Calculated properties

compound, symmetry, case, method, remark, result
MgPt15Si8, I-4m2, -, r²SCAN, -, shear modulus G 56 GPa; Young's modulus (Y) 154 GPa
InSnO2, R-3m, -, GGA-PBEsol, -, magnetization M 0.00 μB per atom
Mo₂AlGe₃(112̄0) surface, P3₂12, -, r²SCAN, -, specific surface energy 1.84 J m-2
TlSr12Cu11Sc12Se36, Imm2, -, HSE, -, calculated E_gap 0.95 eV
HfMn₆Sn₆(0001) surface, P6/mmm, -, RPBE, -, specific surface energy 0.85 J m-2
KInO2, R-3m, (10-17) surface, r²SCAN+rVV10, -, specific surface energy 0.88 J m-2
V5O12, P21/c, -, r²SCAN+U, -, formation energy per atom -2.30 eV/atom
AlTi₄Te₈, F4̄3m, -, r²SCAN+rVV10, -, maximum magnetic moment on an individual atom 0.77 Bohr magnetons; magnetisation μ0M 0.00 T
YNi3Ge2, P6/mmm, -, r²SCAN, the magnetic order is undecided, maximum magnetic moment on an individual atom 0.25 Bohr magnetons; magnetisation μ0M 0.11 T; unsigned degree of spin polarisation at EF 10 %; energy of the lowest non-ferromagnetic order relative to the ferromagnetic state 1 meV per magnetic atom
Hf₄BN₃, Pm3̄m, -, r²SCAN, -, volume per atom 12.1 A^3/atom
Ba₂Ti₃O₈, C2/m, -, r²SCAN, -, formation energy per atom -3.34 eV/atom
Na₂CN₂(201̄) surface, C2/m, -, r²SCAN+rVV10, -, specific surface energy 0.46 J m-2
Ca₂PtIrO₆, P2₁/c, -, r²SCAN, -, volume per atom 11.5 A^3/atom
cubic double perovskite Ba₂YBiO₆, -, -, "HSE06 with spin-orbit coupling where it matters, over all directions", -, electron band mass 0.48 mₑ
MgIn₂Se₂S₂, R3̄m, -, DD-r²SCANH with spin-orbit coupling, -, energy by which the lowest direct gap exceeds the band gap with the DD-r2SCANH functional 0.00 eV
Hf₄GaN₂, Cmcm, S in dilute solid solution, r²SCAN, -, solution energy of S on the N site -1.87 eV; solution energy of S on the N site at saturation 1.14 eV; S_N defect relaxation volume ΔV_rel 11.8 Å3
TbNiP₂, I4̄m2, -, r²SCAN, -, crystal density 6.98 g/cm^3; energy relative to competing phases 28 meV/atom; DOS at the Fermi level 0.31 per eV per atom
In₂CrTe₄, C2/m, -, HSE06+D3, -, crystal density 6.02 g/cm^3; energy relative to competing phases 46 meV/atom
Gd₂OSeF₂, P6₃/m, -, HSE, -, calculated lowest direct bandgap 3.77 eV; calculated SOC-corrected band gap 3.54 eV
CuHf₆N₄(011̄8) surface, R3̄m, -, r²SCAN, -, WF 3.38 eV
Hg₆Si₂O₇(021) surface, C2/m, -, r²SCAN, -, specific surface energy 0.44 J m-2
Cu₂GeTe₃, Imm2, -, r²SCAN+rVV10, -, volume per atom 26.4 A^3/atom
ScInSe₂, R3̄m, -, HSE, -, formation energy per atom -1.33 eV/atom
Cu₆Al₅(010) surface, Cmm2, -, r²SCAN, -, specific surface energy 1.33 J m-2